With optB88-vdW, we obtain for the (11-20) surface of 2H-BaNiO3 (P63/mmc) (5.6 Å film) an electron affinity of 3.28 eV.
With HISS, we obtain for the (100) NiAsO₄ surface (I4₁md, tetragonal) (9.3 Å thick film) a net magnetic moment of 0.17 μB/atom.
With r²SCAN, we obtain for V3Ru2Fe2 (R-3m) (remark: doubtful) a net magnetic moment of 0.40 μB/atom.
With rVV10, we obtain for Te_P in BaSrAg₂P₂ (P3̄m1, trigonal) (1 of 8 replaced) a calculated gap between filled and empty levels of 0.000 eV.
Calculations on antifluorite disodium selenide with GW (G0W0 from r2SCAN) yield a calculated widest gap near the Fermi level of 3.887 eV and a calculated gap between filled and empty levels of 3.887 eV.
Calculations on Ir_Si in Si₂CN₄ (Aea2, orthorhombic) (12.5% Ir doping) with rev-vdW-DF2 yield a calculated gap between filled and empty levels of 0.314 eV.
With HISS, we obtain for Zr4TaC4 (I4/m) a calculated band gap of 0.00 eV.
Calculations on Bᵢ⁰ in CaPt₃B (P3̄1m, trigonal) (30-atom cell, μi = μi(pure element)) with PBEsol yield a formation energy of 0.33 eV.
Calculations on the (101̄1) Ir₃Cu₂ surface (R3̄m, rhombohedral) (4.6 Å thick film) with r²SCAN (remark: doubtful: the cells may differ in a second way, such as a distortion that only some of them made, so their differences needn't come from the stated change) yield a work function of 5.09 eV.
With AK13, we obtain for S_Se in MnHgC₄N₄Se₄ (P1, triclinic) (1 of 8 replaced) a net spin moment of the cell of 10 μB and a largest spin moment on one atom of 4.502 μB.
Calculations on YGaO₃ (R3̄c, rhombohedral) with LDA yield a mean electron effective mass of 0.55 m_e.
Calculations on Zn_Sn in orthorhombic dicadmium stannate (1 of 4 replaced) with ωB97X yield a net spin moment of the cell of 2 μB and a largest spin moment on one atom of 0.344 μB.